DFT results

Calculations on cubic PtSi (Pm3̄m) (1.5 GPa) with GGA-PBEsol yield an a of 3.041 angstrom, a ρ_calc of 13.18 g cm⁻³, a mean nearest-neighbour distance of 2.634 angstrom and a mean Pt-site bond distance (CN = 8) of 2.634 angstrom. In experiments on PtSi (MnP type, Pnma) at ambient pressure, the density is 12.394 g/cm³ (X-ray density).
With DFT-LDA, we obtain for monoclinic ordered CsPbCl₁.₅Br₁.₅ (Cm) an a of 8.086 angstrom, a cell length b of 7.951 angstrom, a cell length c of 11.33 angstrom, a ρ_calc of 4.679 g cm⁻³, a mean nearest-neighbour distance of 2.983 angstrom and an angle β between the conventional lattice vectors a and c of 90.18 °.
Calculations on SnSi2O6 (C2) (+1% uniaxial strain along [001]) with GGA-PBEsol yield an a of 9.151 angstrom, a cell length b of 4.872 angstrom, a cell length c of 5.744 angstrom, a ρ_calc of 3.514 g cm⁻³, a mean nearest-neighbour distance of 1.663 angstrom and a minimum distance from Si to its nearest neighbors of 1.625 angstrom.
With GGA-PBEsol, we obtain for cubic CoMo₂ (Fm3̄m) (3 GPa) an a of 5.639 angstrom, a ρ_calc of 9.292 g cm⁻³, a mean nearest-neighbour distance of 2.442 angstrom, a minimum distance from Co to its nearest neighbors of 2.442 angstrom, a distance from cobalt to the furthest atom in its first coordination sphere of 2.442 angstrom and a change in cell volume of -1.292 %.